Calculated properties

According to DFT-r2SCAN, Cl-doped Σ7 (321)[-111] symmetric tilt grain boundary in fcc Ir (replacing iridium 1.8 Å from the grain-boundary plane, one solute atom for every 0.83 nm²) (remark: this method missed its lab check) has a segregation energy from a substitutional site in bulk Ir (negative if bound) of -1.42 eV.